Calculated properties

At the rVV10 level, a neutral S-on-In antisite (site 2 of 2) in In2Ga2S3Se (R3m) (32-atom cell) shows a M_tot per cell of 1 Bohr magnetons and a highest spin moment of any atom of 0.351 Bohr magnetons.

At the DFT (PBEsol) level, a scandium-on-hafnium substitution (Sc_Hf) in HfTaMn2 (P4/mmm) (1 in 8) (remark: doubtful) shows a M_tot per cell of 0.003 Bohr magnetons.

According to DFT (PBEsol), a bismuth-on-tellurium substitution (Bi_Te) (next to 6 Li and 3 Na) in NaLiTe (P-62m) (11.1% Bi) (remark: doubtful) has a M_tot per cell of 0.407 Bohr magnetons and a highest spin moment of any atom of 0.124 Bohr magnetons.

At the DFT (PBEsol) level, the neutral zirconium vacancy (V_Zr) in CrTi2ZrN4 (P4/mmm) (32-atom cell) (remark: doubtful) shows a M_tot per cell of 9.569 Bohr magnetons.

According to DFT-LDA, Cr substituting for Ni (site 2 of 2) in α-NiMoO4 (C2/m) (1 in 4) has a M_tot per cell of 8 Bohr magnetons and a highest spin moment of any atom of 2.473 Bohr magnetons.

According to rVV10, a gallium-on-mercury substitution (Ga_Hg) (site 1 of 2) in Hg3ZrSe2Cl6 (P21/c) (1 in 6) has a M_tot per cell of 0.993 Bohr magnetons and a highest spin moment of any atom of 0.217 Bohr magnetons.

According to DFT (PBEsol), a lithium-on-copper substitution (Li_Cu) in kaliochalcite (KH3Cu2S2O10) (1 in 4) has a M_tot per cell of 2 Bohr magnetons and a highest spin moment of any atom of 0.483 Bohr magnetons.

According to DFT (PBEsol), a germanium-on-phosphorus substitution (Ge_P) (6-fold site) in Ca3Al2P4 (C2/c) (1 in 16) has a M_tot per cell of 0.926 Bohr magnetons and a highest spin moment of any atom of 0.198 Bohr magnetons.

At the BEEF-vdW level, a chlorine-on-selenium substitution (Cl_Se) (site 1 of 5) in Zn6Se5Te (P3m1) (20% Cl) (remark: doubtful) shows a M_tot per cell of 0.265 Bohr magnetons and a highest spin moment of any atom of 0.079 Bohr magnetons.

According to r2SCAN+D3(BJ), neutral interstitial bromine (Br_i) in ZrBr2I2 (C2/c) (30-atom cell) has a M_tot per cell of 1 Bohr magnetons and a highest spin moment of any atom of 0.352 Bohr magnetons.

According to M08-HX, a manganese-on-zinc substitution (Mn_Zn) (site 4 of 5) in CdZn5O6 (Pm) (1 in 10) has a M_tot per cell of 5 Bohr magnetons and a highest spin moment of any atom of 4.450 Bohr magnetons.

At the vdW-DF-cx level, a platinum-on-lithium substitution (Pt_Li) in LiLa2FeO6 (R-3) (1 in 4) (remark: not the ground state; doubtful: the moment doesn't fit the electron count, so bands are partly filled on this k-mesh) shows a M_tot per cell of 14.72 Bohr magnetons and a highest spin moment of any atom of 3.064 Bohr magnetons.

At the DFT (r2SCAN) level, C substituting for B in HfRuCo2B (P2/m) (1 in 6) shows a M_tot per cell of 5.494 Bohr magnetons and a highest spin moment of any atom of 0.658 Bohr magnetons.

At the hybrid DFT (HSE06) level, a neutral O vacancy (2-fold site) in BiCoO3 (Pnma) (40-atom cell) shows a M_tot per cell of 6 Bohr magnetons and a highest spin moment of any atom of 2.515 Bohr magnetons.

At the DFT (PBEsol) level, a neutral H vacancy (6-fold site) in Rb3PtH5 (P4/mbm) (36-atom cell) shows a M_tot per cell of 1 Bohr magnetons and a highest spin moment of any atom of 0.018 Bohr magnetons.

At the DFT (r2SCAN) level, an antimony-on-silicon substitution (Sb_Si) in BaUSi2O8 (Cmcm) (1 in 4) shows a M_tot per cell of 1 Bohr magnetons and a highest spin moment of any atom of 0.186 Bohr magnetons.

At the DFT (PBEsol) level, neutral antisite cadmium on the tellurium sublattice (Cd_Te) in Cd3S2Te (P63mc) (48-atom cell) (remark: doubtful) shows a M_tot per cell of 0.221 Bohr magnetons and a highest spin moment of any atom of 0.019 Bohr magnetons.

According to WC, a tantalum-on-hafnium substitution (Ta_Hf) in tetragonal perovskite strontium hafnium oxide (25% Ta) (remark: doubtful) has a M_tot per cell of 0.222 Bohr magnetons and a highest spin moment of any atom of 0.159 Bohr magnetons.

According to SCAN+rVV10, a cobalt-on-gallium substitution (Co_Ga) in Sr3Ga3Ge2NbO14 (P321) (1 in 6) has a M_tot per cell of 4 Bohr magnetons and a highest spin moment of any atom of 3.030 Bohr magnetons.

According to DFT (r2SCAN), Cs4In2SeCl9 (I4/mmm) (middle pair) has a M_tot per cell of 2 Bohr magnetons, a highest spin moment of any atom of 0.596 Bohr magnetons and a pair interaction energy E_int (negative values indicate attraction) of -0.162 eV.

According to DFT-LDA, a bromine-on-sulfur substitution (Br_S) (3-fold site) in TlCuHfS3 (Cmcm) (1 in 18) (remark: doubtful) has a M_tot per cell of 0.114 Bohr magnetons and a highest spin moment of any atom of 0.027 Bohr magnetons.

At the N12 level, an iodine-on-tellurium substitution (I_Te) in Na5CuO2Te (P4/mmm) (1 in 4) shows a M_tot per cell of 0.926 Bohr magnetons and a highest spin moment of any atom of 0.027 Bohr magnetons.

At the rVV10 level, Cr substituting for Re (next to 3 Re, 1 S, 3 Se and 2 Te) in Re2SSe2Te (P-1) (1 in 12) shows a M_tot per cell of 1 Bohr magnetons and a highest spin moment of any atom of 1.115 Bohr magnetons.

At the r2SCAN+D3(BJ)-ATM level, the neutral hafnium vacancy (V_Hf) in La2HfZrO7 (Imma) (44-atom cell) shows a M_tot per cell of 4 Bohr magnetons and a highest spin moment of any atom of 0.699 Bohr magnetons.